First-principles data

Formula  Case  Method  Remark  Formation energy standard deviation among defect sites, charge -1 [eV]
hydrogen–vacancy complex (one H in V_O) in low-density amorphous InGaZnO$_4$ with ρ = 4.75 g/cm³  E$_F$ at the CBM, chemical potentials referenced to ½O$_2$ and ½H$_2$  HISS  a learned potential made the glass; not checked against measurements; some of its traps are shallow in r2SCAN, and may ionise in a larger cell  0.55